## hexagonal ZnAgHf [P-6m2]
vdW-DF3-opt2 results
average DOS within approximately ±0.2 eV of the Fermi level: 0.556 states/eV per atom
⟨vF⟩: 5.027 10⁵ m/s

## (100)-oriented tetragonal Mn₂YSi₂ surface [I4/mmm], 3.8 Å film
DFT-PBEsol results
average DOS within approximately ±0.2 eV of the Fermi level: 0.823 states/eV per atom
maximum spin magnetic moment on a single atom: 2.572 μ_B

## Ti3MoGa2 [P4/mmm], (110) surface, 9.0 Å film
HSEsol results
average DOS within approximately ±0.2 eV of the Fermi level: 0.601 states/eV per atom

## Nb2RuTe4 [C2/m]
r²SCAN+SOC results
average DOS within approximately ±0.2 eV of the Fermi level: 0.413 states/eV per atom

## ScSe [P-6m2], (11-20) surface, 5.4 Å film
DFT (r2SCAN) results
average DOS within approximately ±0.2 eV of the Fermi level: 0.753 states/eV per atom

## Nb6WPt [I4/mmm], (100) surface, 9.2 Å film
hybrid DFT (HSE06) results
average DOS within approximately ±0.2 eV of the Fermi level: 0.739 states/eV per atom

## (10-10)-oriented trigonal IrRu₂ surface [P-3m1], 4.7 Å film
DFT (LDA) results
remark: doubtful
average DOS within approximately ±0.2 eV of the Fermi level: 1.331 states/eV per atom

## WRuGe2 [Fm-3m], (110) surface, 8.6 Å film
DFT-PBEsol results
average DOS within approximately ±0.2 eV of the Fermi level: 1.055 states/eV per atom

## tetragonal AuNiPd₂ [P4/mmm]
DFT-PBEsol results
average DOS within approximately ±0.2 eV of the Fermi level: 1.114 states/eV per atom
⟨vF⟩: 2.805 10⁵ m/s
spin polarization around the Fermi energy: -67.02 %
polycrystalline shear modulus in the Voigt-Reuss-Hill approximation: 58.31 GPa
Young's modulus E in the Hill approximation: 159.2 GPa
second-order elastic constant C11: 272.2 GPa

## hexagonal Al₂In₃Ti₃ [P-62m]
HSE12s results
average DOS within approximately ±0.2 eV of the Fermi level: 0.620 states/eV per atom

## (100)-oriented tetragonal Pt₂LaB₂C surface [I4/mmm], 3.8 Å film
r²SCAN+SOC results
average DOS within approximately ±0.2 eV of the Fermi level: 0.350 states/eV per atom

## GdCu, (110) film, about 12 Å thick, with Ag for the outermost Cu
hybrid DFT (HSE06) results
average DOS within approximately ±0.2 eV of the Fermi level: 0.758 states/eV per atom
spin polarization around the Fermi energy: 16.75 %
maximum spin magnetic moment on a single atom: 7.361 μ_B

## (110)-oriented tetragonal W₅V₃ surface [P4/mmm], 6.5 Å film
DFT (r2SCAN) results
average DOS within approximately ±0.2 eV of the Fermi level: 1.042 states/eV per atom

## (101)-oriented tetragonal Rh₃V₂Mg surface [P4/mmm], 10.9 Å film
HSE12 results
average DOS within approximately ±0.2 eV of the Fermi level: 0.337 states/eV per atom

## (111)-oriented Cu3Au-type Ni₃Pt surface, 8.3 Å film
DFT (LDA) results
average DOS within approximately ±0.2 eV of the Fermi level: 1.770 states/eV per atom
spin polarization around the Fermi energy: -59.48 %
maximum spin magnetic moment on a single atom: 0.672 μ_B
spin-orbit-induced magnetic anisotropy energy (positive for an easy axis): 0.125 meV atom⁻¹
MAE per unit area of the film (positive for easy axis): 1.460 mJ/m²
atomic orbital magnetic moment (most magnetic element): 0.021 μ_B

## (110)-oriented tetragonal Au₂PtMg₃ surface [P4/mmm], 6.7 Å film
DFT (r2SCAN) results
average DOS within approximately ±0.2 eV of the Fermi level: 0.308 states/eV per atom

## (100)-oriented tetragonal Ni₂RuW surface [I-4m2], 7.4 Å film
hybrid DFT (HSE06) results
average DOS within approximately ±0.2 eV of the Fermi level: 0.623 states/eV per atom

## NbSiSb [P4/nmm], (100) surface, 9.1 Å film
DFT (LDA) results
average DOS within approximately ±0.2 eV of the Fermi level: 0.568 states/eV per atom

## (010)-oriented monoclinic In₂PdLa₂ surface [C2/m], 6.0 Å film
DFT (r2SCAN) results
average DOS within approximately ±0.2 eV of the Fermi level: 0.730 states/eV per atom

## (010)-oriented monoclinic PtBa₆As₂ surface [C2/m], 9.2 Å film
DFT-PBEsol results
average DOS within approximately ±0.2 eV of the Fermi level: 0.722 states/eV per atom

## tetragonal CdPd [P4/mmm]
DFT (r2SCAN) results
average DOS within approximately ±0.2 eV of the Fermi level: 0.246 states/eV per atom
⟨vF⟩: 11.23 10⁵ m/s

## (001)-oriented orthorhombic Al₂IrSc surface [Cmcm], 7.0 Å film
hybrid DFT (HSE06) results
average DOS within approximately ±0.2 eV of the Fermi level: 0.340 states/eV per atom

## SnFe₃Ge, slab model of the (10-11) surface, about 8 Å thick (on the ordered crystal's own axes)
mBEEF results
average DOS within approximately ±0.2 eV of the Fermi level: 0.620 states/eV per atom
spin polarization around the Fermi energy: -17.92 %
maximum spin magnetic moment on a single atom: 2.556 μ_B

## (010)-oriented monoclinic SnNb₂Hf surface [P2₁/m], 3.6 Å film
hybrid DFT (HSE06) results
average DOS within approximately ±0.2 eV of the Fermi level: 0.784 states/eV per atom

## (100)-oriented orthorhombic Ir₅Ru surface [Cmmm], 3.8 Å film
rMS-RPBEl results
average DOS within approximately ±0.2 eV of the Fermi level: 1.858 states/eV per atom

## (11-20)-oriented hexagonal Sc₂SbSe surface [P-6m2], 5.9 Å film
r²SCAN+SOC results
average DOS within approximately ±0.2 eV of the Fermi level: 0.516 states/eV per atom

## (110)-oriented tetragonal Zn₄Rh₅Mg surface [P4/mmm], 6.4 Å film
DFT-PBEsol results
average DOS within approximately ±0.2 eV of the Fermi level: 1.040 states/eV per atom

## (10-10)-oriented hexagonal Cu₆La₂Sr surface [P6/mmm], 6.4 Å film
r²SCAN+SOC results
average DOS within approximately ±0.2 eV of the Fermi level: 0.849 states/eV per atom

## YAuCuSi2, (100) film, about 10 Å thick, with Ag for the outermost Au
vdW-DF3-opt2 results
average DOS within approximately ±0.2 eV of the Fermi level: 0.388 states/eV per atom

## trigonal AlInPd₄La₂ [P-3m1]
hybrid DFT (HSE06) results
average DOS within approximately ±0.2 eV of the Fermi level: 0.387 states/eV per atom

## La3AuGa2 [P4/mmm], (110) surface, 7.9 Å film
DFT-PBEsol results
average DOS within approximately ±0.2 eV of the Fermi level: 0.944 states/eV per atom

## trigonal AlGa₂Ni₃ [P-3m1]
MVS results
average DOS within approximately ±0.2 eV of the Fermi level: 0.413 states/eV per atom